Si(001)–SiO2 interface model 3, regular Si-Si bond with added F (charge 0; spin moment 1 μB; 0.5 Å into the Si from the interface; nearest its centre are Si at 0.6 Å, O at 1.2 Å and O at 1.9 Å) in a stack | PBEsol on HSE06 geometries (remark: atoms' shifts narrowly missed their lab check; one small model of the interface; the passivant doesn't stay bonded at the defect; the named bond stays whole, and another breaks) | initial-state Si 2p binding-energy shift caused by the defect (one atom 3.4 Å from the defect's centre): 0.14 eV | initial-state O 1s binding-energy shift caused by the defect (one atom 3.5 Å from the defect's centre): 0.15 eV | initial-state O 1s binding-energy shift caused by the defect (one atom 3.7 Å from the defect's centre): -0.05 eV | initial-state O 1s binding-energy shift caused by the defect (one atom 3.9 Å from the defect's centre): 0.04 eV | initial-state Si 2p binding-energy shift caused by the defect (one atom 4.0 Å from the defect's centre): 0.05 eV | initial-state Si 2p binding-energy shift caused by the defect (one atom 4.2 Å from the defect's centre): 0.33 eV